First-principles data

transition-state theory on ωB97M(2)//PBE0-D3(BJ) gives the gas-phase reaction ZnH(OiPr) → ZnH2 + Me2CO (remark: not checked against measurements) a lg(k∞/s⁻¹) at T = 200 °C of -1.9, a lg(k∞/s⁻¹) at T = 300 °C of 0.8 and a lg(k∞/s⁻¹) at T = 400 °C of 2.7. transition-state theory on ωB97M-V//PBE0-D3(BJ) gives the gas-phase reaction SiMe3Et → SiHMe3 + C2H4 (remark: not checked against measurements) a lg(k∞/s⁻¹) at T = 200 °C of -29.2, a lg(k∞/s⁻¹) at T = 300 °C of -21.8 and a lg(k∞/s⁻¹) at T = 400 °C of -16.6.